Simulation summary

When Al on Mg's site in MgZn2S3 (space group Imm2) is calculated with HSE06, the E(+/0) - E_VBM is 3.64 eV and the E_CBM - E(+/0) is 0.05 eV.